First-principles data

r2SCAN meta-GGA run on P2O5 (No. 43) finished: isochoric specific heat at 298 K = 0.730 J/(g K)
r2SCAN+U run on MnHfSb2O8 (Cmmm) finished: isochoric specific heat at 298 K = 0.371 J/(g K)
r2SCAN meta-GGA run on TiLi4O4 (No. 63) finished: isochoric specific heat at 298 K = 1.14 J/(g K)
r2SCAN meta-GGA run on CaRbH3 (No. 221) finished: isochoric specific heat at 298 K = 0.645 J/(g K)
r2SCAN+rVV10 run on PtSnS4 (P2/m) finished: isochoric specific heat at 298 K = 0.300 J/(g K)
r2SCAN meta-GGA run on Sr6BiAlB6O18 (No. 148) finished: isochoric specific heat at 298 K = 0.485 J/(g K)
r2SCAN meta-GGA run on ordered Ga0.5Al0.5F3 (No. 148) finished: isochoric specific heat at 298 K = 0.733 J/(g K)
r2SCAN meta-GGA run on NbRb2F6 (No. 164) finished: isochoric specific heat at 298 K = 0.528 J/(g K)
r2SCAN meta-GGA run on Mg3(BO3)2 (Pnnm) finished: isochoric specific heat at 298 K = 0.897 J/(g K)
r2SCAN+rVV10 run on Sn2CaTe3 (No. 71) finished: isochoric specific heat at 298 K = 0.222 J/(g K)
r2SCAN meta-GGA run on HoOCl (No. 129) finished: isochoric specific heat at 298 K = 0.296 J/(g K)
r2SCAN meta-GGA run on Y3AlO6 (R-3) finished: isochoric specific heat at 298 K = 0.495 J/(g K)